Computed values

a-InGaZnO (In:Ga:Zn = 1:1:2), Zn atom (neighbours O at 2.03, 2.08, 2.18 and 2.20 Å; H at 1.68 Å; nearest metal Zn at 2.94 Å; 1.68 Å from the defect) at interstitial H (charge -1; as H on metal; nearest metals Zn at 1.7 Å, In at 2.1 Å, Zn at 2.3 Å, Ga at 2.6 Å and In at 3.2 Å) by HSE06 ΔSCF on r2SCAN geometries (remark: not checked against measurements; a learned potential made the glass; usually not the lowest form at this charge; without the cell's charged background, about 0.2 eV higher per unit of positive charge) => Zn 2p core-level shift (CLS) from the mean Zn binding energy in the pristine film -0.30 eV
InGaZnO4 (amorphous, low density, 5.24 g/cm³), Zn atom (neighbours O at 1.91, 2.00 and 2.14 Å; H at 1.81 Å; nearest metal Ga at 2.83 Å; 1.81 Å from the defect) at an O vacancy holding one H (charge +1; as H on metal; the missing O was bonded to 1 In, 1 Ga and 1 Zn; nearest metals Zn at 1.9 Å, In at 2.2 Å, Zn at 2.7 Å, Ga at 2.9 Å and In at 3.2 Å) by HSE06 ΔSCF on r2SCAN geometries (remark: not checked against measurements; a learned potential made the glass; without the cell's charged background, about 0.2 eV higher per unit of positive charge) => Zn 2p core-level shift (CLS) from the mean Zn binding energy in the pristine film 0.90 eV
amorphous In-Zn oxide (In:Zn = 5:1), Zn atom (neighbours O at 1.87, 1.93, 1.99 and 2.00 Å; nearest metal Zn at 2.92 Å; 2.75 Å from the defect) at interstitial H (charge +1; as a hydroxyl; nearest metals Zn at 2.2 Å, In at 2.5 Å, In at 2.5 Å, Zn at 2.7 Å and In at 2.8 Å) by HSE06 ΔSCF on r2SCAN geometries (remark: not checked against measurements; a learned potential made the glass; without the cell's charged background, about 0.2 eV higher per unit of positive charge) => Zn 2p core-level shift (CLS) from the mean Zn binding energy in the pristine film -0.33 eV
amorphous oxide of Ga and Zn in the atomic ratio 1:2, Zn atom (neighbours O at 1.92, 1.92 and 2.05 Å; H at 1.63 Å; nearest metal Zn at 2.60 Å; 1.63 Å from the defect) at an O vacancy holding one H (charge -1; as H on metal; the missing O was bonded to 4 Zn; nearest metals Zn at 1.6 Å, Zn at 1.8 Å, Zn at 1.9 Å, Zn at 2.1 Å and Zn at 2.9 Å) by r2SCAN ΔSCF (remark: not checked against measurements; a learned potential made the glass; it may ionize in a larger cell; metals trap two of the electrons, and in HSE06 such forms are almost never as stable as charge +1; without the cell's charged background, about 0.2 eV higher per unit of positive charge) => Zn 2p core-level shift (CLS) from the mean Zn binding energy in the pristine film -0.12 eV